V2W3Sn [P4/nmm]
functional: r2SCAN meta-GGA
calculated bandgap: 0.00 eV

InV3O8 [P1]
functional: r2SCAN+U
formation energy: -2.25 eV per atom

PrCuO2 [R-3m]
functional: the study of doping limits (r2SCAN, against HSE06's band edges)
p-type Fermi-level pinning energy above the valence-band maximum: 0.39 eV

K7LiPb8O12 [P1], carriers: holes
functional: HSE06 hybrid DFT
mh* in the lightest direction (HSE06): 0.33 m_0
HSE06 hole effective mass along the heaviest direction: 0.37 m_0
assured DOS mass md* for holes from HSE06: 0.34 m_0
valence-band Nv*K* at the HSE06 level: 0.9
assured valence-band Fermi surface complexity factor Nv*K* from HSE06: 0.9
smallest HSE06 direct gap between the top two valence bands near the band edge: 0.74 eV

beta-MoGe2 [I4/mmm], (103) surface
functional: r2SCAN meta-GGA
work function Φ: 4.48 eV

PbZn8Be23Te32 [P-42m]
functional: r2SCAN meta-GGA
theoretical density: 5.27 g/cm³
energy relative to competing phases: 46 meV per atom
cohesion energy: 3.17 eV per atom

Th3Sb2Te [Immm]
functional: r2SCAN meta-GGA
bulk modulus: 83 GPa

Ba5Ta2O9(O2) [Cmcm]
functional: HSE06 hybrid DFT
calculated Eg (direct): 4.52 eV
calculated fundamental gap including spin–orbit effects: 4.47 eV